First-principles data

1. AlCu intermetallic [R-3m, No. 166], neutral missing Al atom, 32 atoms/cell: GGA-PBEsol (remark: doubtful: the k-mesh, or the interpolation on it, may be too coarse) density of states within about 0.4 eV of the Fermi level 0.342 states/eV per atom
2. TiPtSe4 [P-3m1], neutral Se vacancy (next to 3 Pt), 24-atom cell: PBE+D3(BJ) density of states within about 0.4 eV of the Fermi level 0.385 states/eV per atom
3. cobalt nickel silicide (Co2NiSi6) [P-3m1, No. 164], neutral missing Si atom (next to 3 Co, 1 Ni and 6 Si), 36 atoms/cell: GGA-PBE density of states within about 0.4 eV of the Fermi level 0.306 states/eV per atom
4. Ga4As3Bi [Pmm2], Si substituting for As (site 1 of 2), 8.33% Si: PW91 density of states within about 0.4 eV of the Fermi level 0.094 states/eV per atom